First-principles data

Ti3GeC2 (space group P63/mmc), temperature: 1600
functional: PET-MAD
thermal expansion anisotropy (α_max − α_min along the cell axes) from 300 K to 1600 K in MD with a universal potential: 0.2 ×10⁻⁶ K⁻¹